| formula | space group | case | functional | remark | result |
|---|---|---|---|---|---|
| trigonal Sr₆IrO | P3̄1m | - | PBEsol | without LO-TO splitting | top zone-centre optical mode 213 cm⁻¹ |
| tetragonal Zr₃Pd₅ | P4/mmm | +2.25% uniaxial strain along [110], other dimensions held | r2SCAN-L | - | density of electronic states g(E) within roughly 0.2 eV on either side of the Fermi level 0.558 states/eV per atom |
| rhombohedral BaIn₂O₄ | R3̄m | - | rev-vdW-DF2 | - | wavenumber of the lowest-lying optical phonon at the Brillouin zone centre (negative if imaginary) 58.11 cm⁻¹ |
| monoclinic YSc₆InN₈ | C2/m | - | PBE0 | - | computed band-gap energy 2.14 eV |